Simulation summary

| Crystal | Case | Method | Remark | Result |
|---|---|---|---|---|
| the gas-phase protolysis TaCl4F + HF → TaCl3F2 + HCl | - | PBE0-D3(BJ)//ωB97X-D3(BJ) | the same calculation in ωB97M-V missed its lab check on transition metals' reaction enthalpies | Δ_rH(298 K) -30.5 kJ/mol |
| gas-phase protolytic ligand exchange between Al(CH3)2Cl and HN(CH3)2 forming Al(N(CH3)2)(CH3)Cl and CH4 | - | r2SCAN-D4//ωB97X-D3(BJ) | - | Δ_rH(298 K) -97.7 kJ/mol |
| the gas-phase oxidative addition Pt(CH3)2(CO) + SiH2Cl2 → Pt(SiH2Cl)(CH3)2Cl(CO) | - | r2SCAN-D4//ωB97X-D3(BJ) | the same calculation in ωB97M-V missed its lab check on transition metals' reaction enthalpies | Δ_rH(298 K) -41.3 kJ/mol |
| gas-phase reaction NiBr2 + H2 → NiHBr + HBr | - | CCSD(T)//PBE0-D3(BJ) | not checked against measurements; the program warned about an electronic state | ΔH_rxn at 298 K 151.6 kJ/mol |
| bimolecular gas-phase exchange NbBr5 + SiH2Cl2 → NbHBr4 + SiHBrCl2 | - | PW6B95-D3(BJ)//ωB97X-D3(BJ) | not checked against measurements | Δ_rH(298 K) 15.2 kJ/mol |
| the gas-phase protolysis Cu(P(CH3)3)Cp + CH3OH → Cu(P(CH3)3)(CH3O) + CpH | - | ωB97M-V//ωB97X-D3(BJ) | this method missed its lab check on transition metals' reaction enthalpies | Δ_rH(298 K) 80.6 kJ/mol; ΔG_r at 1 bar and 100 °C 72.1 kJ/mol; ΔG_r at 1 bar and 200 °C 70.1 kJ/mol; ΔG_r at 1 bar and 300 °C 68.2 kJ/mol; ΔG_r at 1 bar and 400 °C 66.4 kJ/mol |
| RhCl(CO)2 + GeH4 → RhH(GeH3)Cl(CO)2 (gas phase, oxidative addition) | - | r2SCAN-D4//ωB97X-D3(BJ) | the same calculation in ωB97M-V missed its lab check on transition metals' reaction enthalpies | Δ_rH(298 K) -75.2 kJ/mol |
| gas-phase conversion of Al(CH3)2Cl to Al(CH3S)(CH3)Cl via protonolysis by CH3SH with release of CH4 | - | r2SCAN-D4//ωB97X-D3(BJ) | - | Δ_rH(298 K) -109.2 kJ/mol |
| gas-phase conversion of Ta(CH3)3Cl2 to Ta(CH3)3BrCl via protonolysis by HBr with release of HCl | - | r2SCAN-D4//ωB97X-D3(BJ) | the same calculation in ωB97M-V missed its lab check on transition metals' reaction enthalpies | Δ_rH(298 K) 6.1 kJ/mol |
| gas-phase reaction RuF3 + NH3 → RuF2(NH2) + HF | - | CCSD(T)//PBE0-D3(BJ) | not checked against measurements; a ground state's spin is unsure; the program warned about an electronic state | ΔH_rxn at 298 K -33.8 kJ/mol |
| the gas-phase ligand exchange Rh(hfac)(CO)2 + Al(CH3)2Cl → RhCl(CO)2 + Al(hfac)(CH3)2 | hfac: hexafluoroacetylacetonate | ωB97M-V//ωB97X-D3(BJ) | not checked against measurements | Δ_rH(298 K) 0.3 kJ/mol; ΔG_r at 1 bar and 100 °C -1.7 kJ/mol; ΔG_r at 1 bar and 200 °C -2.5 kJ/mol; ΔG_r at 1 bar and 300 °C -3.3 kJ/mol; ΔG_r at 1 bar and 400 °C -4.2 kJ/mol |
| gas-phase conversion of AlH(CH3)(NH2) to AlH(NH2)2 via protonolysis by NH3 with release of CH4 | - | PBE0-D3(BJ)//ωB97X-D3(BJ) | - | Δ_rH(298 K) -86.4 kJ/mol |
| gas-phase conversion of SiH2I2 to SiH2IOOH via protonolysis by H2O2 with release of HI | - | CCSD(T)//ωB97X-D3(BJ) | - | Δ_rH(298 K) -13.1 kJ/mol |
| the gas-phase ligand exchange Cu(hfac)(cod) + AlH3 → CuH(cod) + AlH2(hfac) | cod: 1,5-cyclooctadiene, hfac: hexafluoroacetylacetonate | ωB97M-V//ωB97X-D3(BJ) | not checked against measurements | Δ_rH(298 K) -59.5 kJ/mol; ΔG_r at 1 bar and 100 °C -72.5 kJ/mol; ΔG_r at 1 bar and 200 °C -76.7 kJ/mol; ΔG_r at 1 bar and 300 °C -81.1 kJ/mol; ΔG_r at 1 bar and 400 °C -85.6 kJ/mol |
| reaction Al(CH3)2Cl(g) + Si2Cl6(g) → Al(SiCl3)(CH3)Cl(g) + SiCl3CH3(g) | - | CCSD(T)//ωB97X-D3(BJ) | not checked against measurements | Δ_rH(298 K) -23.4 kJ/mol |
| bimolecular gas-phase exchange Ta(CH3)Cl4 + Al(CH3)3 → Ta(CH3)2Cl3 + Al(CH3)2Cl | - | PW6B95-D3(BJ)//ωB97X-D3(BJ) | not checked against measurements | Δ_rH(298 K) -31.5 kJ/mol |
| gas-phase conversion of MoO2(NH2)Br to MoO2(NH2)2 via protonolysis by NH3 with release of HBr | - | PBE0-D3(BJ)//ωB97X-D3(BJ) | the same calculation in ωB97M-V missed its lab check on transition metals' reaction enthalpies | Δ_rH(298 K) 67.4 kJ/mol |
| gas-phase addition W((CH3)3CN)2(N(CH3)2)2 + HCl → W((CH3)3CNH)((CH3)3CN)(N(CH3)2)2Cl | - | ωB97M-V//ωB97X-D3(BJ) | not checked against measurements | Δ_rH(298 K) -94.9 kJ/mol; ΔG_r at 1 bar and 100 °C -32.3 kJ/mol; ΔG_r at 1 bar and 200 °C -16.3 kJ/mol; ΔG_r at 1 bar and 300 °C -0.5 kJ/mol; ΔG_r at 1 bar and 400 °C 15.1 kJ/mol |
| the gas-phase oxidative addition Ru(PF3)4 + H2 → RuH2(PF3)4 | - | ωB97M-V//ωB97X-D3(BJ) | this method missed its lab check on transition metals' reaction enthalpies | Δ_rH(298 K) -175.8 kJ/mol; ΔG_r at 1 bar and 100 °C -128.3 kJ/mol; ΔG_r at 1 bar and 200 °C -115.1 kJ/mol; ΔG_r at 1 bar and 300 °C -101.8 kJ/mol; ΔG_r at 1 bar and 400 °C -88.4 kJ/mol |
| gas-phase conversion of BBr(OH)2 to B(OH)3 via protonolysis by H2O with release of HBr | - | r2SCAN-D4//ωB97X-D3(BJ) | - | Δ_rH(298 K) -50.3 kJ/mol |
| bimolecular gas-phase exchange MoO(CH3)3Cl + Al(CH3)3 → MoO(CH3)4 + Al(CH3)2Cl | - | CCSD(T)//ωB97X-D3(BJ) | not checked against measurements | Δ_rH(298 K) 8.2 kJ/mol |
| bimolecular gas-phase exchange SiBr4 + SiCl4 → SiBr3Cl + SiBrCl3 | - | PW6B95-D3(BJ)//ωB97X-D3(BJ) | not checked against measurements | Δ_rH(298 K) 1.6 kJ/mol |
| gas-phase ligand exchange WOF4 + Al(N(CH3)2)3 → WO(N(CH3)2)F3 + Al(N(CH3)2)2F | - | PBE0-D3(BJ)//ωB97X-D3(BJ) | not checked against measurements | Δ_rH(298 K) -81.2 kJ/mol |
| the gas-phase protolysis Pt(MeCp)(CH3)3 + (CH3)2NNH2 → Pt(CH3N(CH3)NH)(MeCp)(CH3)2 + CH4 | - | ωB97M-V//ωB97X-D3(BJ) | this method missed its lab check on transition metals' reaction enthalpies | Δ_rH(298 K) 5.7 kJ/mol; ΔG_r at 1 bar and 100 °C 26.6 kJ/mol; ΔG_r at 1 bar and 200 °C 32.1 kJ/mol; ΔG_r at 1 bar and 300 °C 37.5 kJ/mol; ΔG_r at 1 bar and 400 °C 42.9 kJ/mol |
| gas-phase ZnCl2 + (CH3)2NNH2 ⟶ Zn(CH3N(CH3)NH)Cl + HCl | - | PBE0-D3(BJ)//ωB97X-D3(BJ) | - | Δ_rH(298 K) 103.5 kJ/mol |
| gas-phase conversion of WO(NH2)3F to WO(NH2)4 via protonolysis by NH3 with release of HF | - | PBE0-D3(BJ)//ωB97X-D3(BJ) | the same calculation in ωB97M-V missed its lab check on transition metals' reaction enthalpies | Δ_rH(298 K) 109.5 kJ/mol |
| the gas-phase reaction Hf(MeCp)2(CH3)2 + SiH3OSiOSiH3 → Hf(Si(CH3)(OSiH3)2)(MeCp)2(CH3) | second reactant: a molecular model of a twofold Si, which is a silylene; surface modeled: silica | ωB97M-V//ωB97X-D3(BJ) | not checked against measurements | Δ_rH(298 K) -160.8 kJ/mol; ΔG_r at 1 bar and 100 °C -89.1 kJ/mol; ΔG_r at 1 bar and 200 °C -68.7 kJ/mol; ΔG_r at 1 bar and 300 °C -48.2 kJ/mol; ΔG_r at 1 bar and 400 °C -27.6 kJ/mol |
| gas-phase conversion of HfCl4 to Hf(CH3S)Cl3 via protonolysis by CH3SH with release of HCl | - | PBE0-D3(BJ)//ωB97X-D3(BJ) | the same calculation in ωB97M-V missed its lab check on transition metals' reaction enthalpies | Δ_rH(298 K) 61.6 kJ/mol |
| bimolecular gas-phase exchange WH(O)Cl3 + SiH4 → WH2(O)Cl2 + SiH3Cl | - | PW6B95-D3(BJ)//ωB97X-D3(BJ) | not checked against measurements | Δ_rH(298 K) -11.0 kJ/mol |
| gas-phase conversion of BBr3 to BBr2SCH3 via protonolysis by CH3SH with release of HBr | - | ωB97M-V//ωB97X-D3(BJ) | - | Δ_rH(298 K) -20.3 kJ/mol; ΔG_r at 1 bar and 100 °C -15.8 kJ/mol; ΔG_r at 1 bar and 200 °C -14.6 kJ/mol; ΔG_r at 1 bar and 300 °C -13.5 kJ/mol; ΔG_r at 1 bar and 400 °C -12.5 kJ/mol |
| bimolecular gas-phase exchange TiHI3 + AlH3 → TiH2I2 + AlH2I | - | PW6B95-D3(BJ)//ωB97X-D3(BJ) | not checked against measurements | Δ_rH(298 K) 43.3 kJ/mol |
| gas-phase protolytic ligand exchange between IrCl3 and (CH3)3CNH2 forming Ir((CH3)3CNH)Cl2 and HCl | - | ωB97M-V//ωB97X-D3(BJ) | this method missed its lab check on transition metals' reaction enthalpies; strong spin-orbit coupling is left out | Δ_rH(298 K) -50.4 kJ/mol; ΔG_r at 1 bar and 100 °C -35.0 kJ/mol; ΔG_r at 1 bar and 200 °C -30.3 kJ/mol; ΔG_r at 1 bar and 300 °C -25.7 kJ/mol; ΔG_r at 1 bar and 400 °C -21.0 kJ/mol |